Calculated properties

V_O defect in amorphous In-Ga-Zn oxide, In/Ga/Zn = 5/1/6, mean over samples; HISS (remark: a learned potential made the glass; not checked against measurements); long-range diffusion barrier relative to the most stable site, q = +2 1.37 eV
V_O defect in amorphous In-Ga-Zn oxide, In/Ga/Zn = 1/3/6, number of atoms: 154, sample index: 3; HISS (remark: a learned potential made the glass; not checked against measurements; the highest saddle's energy is only estimated); long-range diffusion barrier relative to the most stable site, q = +2 1.74 eV
oxygen vacancy in amorphous indium–zinc oxide (In:Zn atomic ratio 1:2), number of atoms: 156, sample index: 1; HSE06 (remark: a learned potential made the glass; not checked against measurements); long-range diffusion barrier relative to the most stable site, q = +2 1.29 eV
an O vacancy in amorphous In-Ga-Zn oxide (In:Ga:Zn = 5:1:3), 168-atom sample no. 4; DD-PBE0 (remark: a learned potential made the glass; not checked against measurements; corrected for the glass's own relaxation); long-range diffusion barrier relative to the most stable site, q = +2 1.71 eV
hydrogen interstitial (H_i) in a-In-Ga-Zn-O with In:Ga:Zn = 2:2:1, number of atoms: 168, sample index: 6; DD-PBE0 (remark: a learned potential made the glass; the activation energy is too high, to judge by measurements; corrected for the glass's own relaxation); long-range diffusion barrier relative to the most stable site, q = +1 1.27 eV
low-density a-InGaZnO4 (5.53 g/cm³) with interstitial H, number of atoms: 168, sample index: 7; HSE06 (remark: a learned potential made the glass; the activation energy is too high, to judge by measurements); long-range diffusion barrier relative to the most stable site, q = +1 1.27 eV
an O vacancy in amorphous Ga-Zn oxide (Ga:Zn = 2:1), 168-atom sample no. 5; HSE06 (relaxed in HSE06) (remark: a learned potential made the glass; not checked against measurements; a lower path may be missing); long-range diffusion barrier relative to the most stable site, q = +2 1.44 eV
H interstitial in amorphous In-Ga-O (In:Ga = 2:1), number of atoms: 180, sample index: 3; r2SCAN (remark: a learned potential made the glass; the activation energy is too high, to judge by measurements); long-range diffusion barrier relative to the most stable site, q = +1 1.48 eV
oxygen vacancy in amorphous gallium–zinc oxide (Ga:Zn atomic ratio 1:2), number of atoms: 156, sample index: 4; HSE06 (relaxed in HSE06) (remark: a learned potential made the glass; not checked against measurements); long-range diffusion barrier relative to the most stable site, q = +2 1.89 eV
V_O defect in amorphous In-Ga-Zn oxide, In/Ga/Zn = 2/1/1, number of atoms: 171, sample index: 6; DD-PBE0 (remark: a learned potential made the glass; not checked against measurements); long-range diffusion barrier relative to the most stable site, q = +2 1.17 eV
oxygen vacancy in amorphous indium–gallium oxide (In:Ga atomic ratio 3:1), number of atoms: 180, sample index: 5; HSE06 (relaxed in HSE06) (remark: a learned potential made the glass; not checked against measurements; corrected for the glass's own relaxation); long-range diffusion barrier relative to the most stable site, q = +2 1.63 eV
oxygen vacancy in amorphous indium–gallium oxide (In:Ga atomic ratio 1:1), number of atoms: 180, sample index: 1; HISS (remark: a learned potential made the glass; not checked against measurements; the highest saddle's energy is only estimated); long-range diffusion barrier relative to the most stable site, q = +2 1.83 eV
hydrogen interstitial (H_i) in a-In-Ga-Sn-O with In:Ga:Sn = 4:1:1, number of atoms: 155, sample index: 1; DD-PBE0 (remark: a learned potential made the glass; the activation energy is too high, to judge by measurements); long-range diffusion barrier relative to the most stable site, q = +1 1.48 eV
V_O defect in amorphous In-Ga-Zn oxide, In/Ga/Zn = 4/2/3, number of atoms: 168, sample index: 3; DD-PBE0 (remark: a learned potential made the glass; not checked against measurements; corrected for the glass's own relaxation); long-range diffusion barrier relative to the most stable site, q = +2 1.66 eV
interstitial H in amorphous In-Ga-Zn oxide (In:Ga:Zn = 10:1:1), 177-atom sample no. 2; HSE06 (remark: a learned potential made the glass; the activation energy is too high, to judge by measurements); long-range diffusion barrier relative to the most stable site, q = +1 1.72 eV
hydrogen interstitial (H_i) in a-In-Ga-Zn-O with In:Ga:Zn = 2:3:1, number of atoms: 174, sample index: 2; HSE06 (remark: a learned potential made the glass; the activation energy is too high, to judge by measurements); long-range diffusion barrier relative to the most stable site, q = +1 1.51 eV
an O vacancy in amorphous In-Ga-Zn oxide (In:Ga:Zn = 1:4:1), mean over samples; HSE06 (remark: a learned potential made the glass; not checked against measurements); long-range diffusion barrier relative to the most stable site, q = +2 1.54 eV
V_O defect in amorphous In-Ga-Zn oxide, In/Ga/Zn = 3/2/1, number of atoms: 174, sample index: 1; HSE06 (relaxed in HSE06) (remark: a learned potential made the glass; not checked against measurements); long-range diffusion barrier relative to the most stable site, q = +2 1.52 eV
H interstitial in amorphous Ga-Zn-O (Ga:Zn = 5:1), mean over samples; HSE06 (remark: a learned potential made the glass; the activation energy is too high, to judge by measurements); long-range diffusion barrier relative to the most stable site, q = +1 1.40 eV
oxygen vacancy in amorphous indium–gallium oxide (In:Ga atomic ratio 1:5), mean over samples; DD-PBE0 (remark: a learned potential made the glass; not checked against measurements); long-range diffusion barrier relative to the most stable site, q = +2 1.61 eV
oxygen vacancy point defect in non-crystalline Ga2O3, number of atoms: 180, sample index: 4; HISS (remark: a learned potential made the glass; not checked against measurements; corrected for the glass's own relaxation; a lower path may be missing); long-range diffusion barrier relative to the most stable site, q = +2 1.85 eV
V_O defect in amorphous In-Ga-Zn oxide, In/Ga/Zn = 3/1/1, mean over samples; HSE06 (remark: a learned potential made the glass; not checked against measurements); long-range diffusion barrier relative to the most stable site, q = +2 1.38 eV
an O vacancy in amorphous In2O3, 180-atom sample no. 6; r2SCAN (remark: a learned potential made the glass; not checked against measurements; corrected for the glass's own relaxation); long-range diffusion barrier relative to the most stable site, q = +2 1.00 eV
oxygen vacancy in amorphous gallium–zinc oxide (Ga:Zn atomic ratio 1:1), number of atoms: 162, sample index: 2; DD-PBE0 (remark: a learned potential made the glass; not checked against measurements; corrected for the glass's own relaxation); long-range diffusion barrier relative to the most stable site, q = +2 1.91 eV
interstitial H in amorphous In-W oxide (In:W = 14:1), 156-atom sample no. 1; HSE06 (remark: a learned potential made the glass; the activation energy is too high, to judge by measurements); long-range diffusion barrier relative to the most stable site, q = +1 1.51 eV
interstitial H in amorphous In-Sn oxide (In:Sn = 9:1), 153-atom sample no. 5; HSE06 (remark: a learned potential made the glass; the activation energy is too high, to judge by measurements); long-range diffusion barrier relative to the most stable site, q = +1 1.07 eV
oxygen vacancy in amorphous gallium–zinc oxide (Ga:Zn atomic ratio 1:5), mean over samples; HISS (remark: a learned potential made the glass; not checked against measurements); long-range diffusion barrier relative to the most stable site, q = +2 1.62 eV
hydrogen interstitial (H_i) in a-In-Ga-Zn-O with In:Ga:Zn = 3:1:2, number of atoms: 168, sample index: 1; r2SCAN (remark: a learned potential made the glass; the activation energy is too high, to judge by measurements); long-range diffusion barrier relative to the most stable site, q = +1 1.12 eV
an O vacancy in amorphous In-Zn oxide (In:Zn = 1:1), 162-atom sample no. 7; DD-PBE0 (remark: a learned potential made the glass; not checked against measurements; corrected for the glass's own relaxation); long-range diffusion barrier relative to the most stable site, q = +2 1.44 eV
V_O defect in amorphous In-Ga-Zn oxide, In/Ga/Zn = 1/1/2, number of atoms: 162, sample index: 3; HSE06 (relaxed in HSE06) (remark: a learned potential made the glass; not checked against measurements); long-range diffusion barrier relative to the most stable site, q = +2 1.63 eV
interstitial H in amorphous In-Zn oxide (In:Zn = 1:3), 153-atom sample no. 4; HSE06 (relaxed in HSE06) (remark: a learned potential made the glass; the activation energy is too high, to judge by measurements; the highest saddle's energy is only estimated); long-range diffusion barrier relative to the most stable site, q = +1 1.14 eV
V_O defect in amorphous In-Ga-Zn oxide, In/Ga/Zn = 2/1/3, number of atoms: 162, sample index: 6; DD-PBE0 (remark: a learned potential made the glass; not checked against measurements); long-range diffusion barrier relative to the most stable site, q = +2 1.31 eV